P63mc GaN containing 2.7×10²¹ cm⁻³ of Ti_Ga substitutional defects (6.25% of Ga sites), periodic array of neutral dopants, at the undoped r2SCAN lattice, site symmetry m, no spin-orbit coupling / LAK on r2SCAN geometries (remark: not checked against measurements; another form is close in energy, and other methods may prefer it; dopant states pin the Fermi level, so the carrier count is an estimate) / Ti d-band center (minority spin, in the conduction band) relative to the valence band maximum: 5.14 eV / lower edge of the minority-spin Ti d resonance in the conduction band relative to the valence band maximum: 4.33 eV / top of the spin-minority Ti d states lying in the conduction band relative to the valence band maximum: 6.89 eV / fractional occupation of the conduction-band Ti d level in the minority spin channel: 0.0 % / fraction of the minority-spin Ti d conduction-band state localized on Ti: 60 %